crystal & symmetry & system & theory & remark & result \\
\hline
monoclinic HfO2 & P21/c & Al on Hf's site next to Sn on Hf's site & HSE06 & the host may rearrange around Al_Hf–Sn_Hf(+1); the host may rearrange around Al_Hf(+1) & pairing energy (isolated defects minus complex) for (Al_Hf–Sn_Hf)^{•} from Al_Hf^{•} + Sn_Hf^{×} 0.16 eV \\
Ge & - & defect pair of a substitutional Al atom and a substitutional Ga atom & r²SCAN & - & pairing energy (isolated defects minus complex) for (Al_Ge–Ga_Ge)′′ from Al_Ge′ + Ga_Ge′ -0.61 eV \\